{"compound": "Pt2 S2 Se1 Sn1 Te3", "system": "2D slab, +1.2% uniaxial strain along a shortest lattice vector", "method": "r²SCAN+rVV10", "remark": "doubtful", "ionisation energy [eV]": 5.59}
{"compound": "Hf1 Se1 Te1", "system": "2D slab, +2.4% biaxial strain in its plane", "method": "DFT (PBE)", "ionisation energy [eV]": 4.90}
{"compound": "ordered Mo₀.₅W₀.₅S₂", "system": "2D slab, +3% biaxial strain in its plane", "method": "DFT (PBEsol)", "ionisation energy [eV]": 5.72}
{"compound": "ordered AlSe₀.₅S₀.₅", "system": "2D slab", "method": "PBE+D3(BJ)", "remark": "doubtful", "ionisation energy [eV]": 6.06}
{"compound": "Cl6 Ge1 Hg1", "system": "2D slab", "method": "PBE+D3", "ionisation energy [eV]": 7.55}
{"compound": "MoSeTe", "system": "sheet", "method": "DFT (LDA)", "remark": "doubtful", "ionisation energy [eV]": 5.05}
{"compound": "Sn2SSe", "system": "sheet, +2.4% uniaxial strain along a shortest lattice vector", "method": "DFT (PBE)", "remark": "doubtful", "ionisation energy [eV]": 4.33}
{"compound": "Mo1 S4 Se2 W2", "system": "2D slab", "method": "DFT (r2SCAN)", "remark": "doubtful", "ionisation energy [eV]": 5.99}
{"compound": "Ge1 Se1", "system": "2D slab", "method": "DFT (PBEsol)", "ionisation energy [eV]": 4.31}
{"compound": "ordered Ta₀.₅Nb₀.₅SeSI₂", "system": "2D slab", "method": "HSE06@PBE", "ionisation energy [eV]": 5.37}
{"compound": "NbWReS6", "system": "sheet", "method": "HSE06@PBE", "ionisation energy [eV]": 5.96}
{"compound": "ordered GaTe₀.₅Se₀.₂₅S₀.₂₅", "system": "2D slab, -2% uniaxial strain along a shortest lattice vector", "method": "DFT (PBEsol)", "remark": "doubtful", "ionisation energy [eV]": 5.32}
{"compound": "P1 Pb1 S3", "system": "2D slab", "method": "DFT (PBE)", "ionisation energy [eV]": 6.11}
{"compound": "Pt1 Se2", "system": "2D slab", "method": "DFT (PBE)", "ionisation energy [eV]": 5.73}
{"compound": "Br6 Mg2 Sn1", "system": "2D slab", "method": "DFT (PBE)", "ionisation energy [eV]": 6.41}
{"compound": "GeBi2S2Te2", "system": "sheet, +3.2% uniaxial strain in its plane, at right angles to a shortest lattice vector", "method": "DFT (PBEsol)", "remark": "doubtful", "ionisation energy [eV]": 5.62}